Computed values

* In₃GaPAs₃ [R3m, No. 160], uniaxial strain ε = +3% along [112̄0]: PET-OMAD-S+D3(BJ) (machine-learned potential) volume 26 Å³/atom